DFT results

PBEsol on r2SCAN geometries predicts that gallium on the aluminum site (Ga_Al) in vanadium aluminum carbide (V2AlC) (space group P63/mmc) (remark: not checked against measurements) has a solution energy of Ga relative to bulk Ga and bulk Al of -0.07 eV. harmonic transition-state theory on rev-vdW-DF2 predicts that the surface reaction HCOOH_ads → HCOO_ads + H_ads on Mo(110) with 1.8 × 10¹⁴ cm⁻² of preadsorbed CH2CHCHCH2 (simulation cell of 1.12 nm² in the surface plane) (remark: this method missed its lab check on clean surfaces' barriers; the layer has a lower arrangement that the search missed) has a log10(k_f/s⁻¹) at 200 °C of 9.2, a log10(k_f/s⁻¹) at 300 °C of 9.9, a log10(k_f/s⁻¹) at 400 °C of 10.4 and a log10 of the reverse reaction rate per site in s⁻¹ at unit coverages and 300 °C of -3.6. transition-state theory on PBEsol gives a single Mg adatom at a B step (with a triangular microfacet) of Pd(111) (remark: the same calculation in r2SCAN+rVV10 missed its lab check on barriers; the program warned about an electronic state; only a scale, as the barrier is under 3 kT) a k_terrace per path for hopping (T = 100 °C) of 2e+11 s⁻¹, a k_terrace per path for hopping (T = 250 °C) of 4.3e+11 s⁻¹ and a k_terrace per path for hopping (T = 400 °C) of 6.6e+11 s⁻¹. PBEsol gives diffusion of the pair of substitutional S and a vacancy on Ni sites along the Σ5 (210)[001] symmetric tilt grain boundary in CsCl-type NiAl (remark: not checked against measurements) a segregation energy relative to the same defect in bulk NiAl (negative = favourable) of -1.64 eV.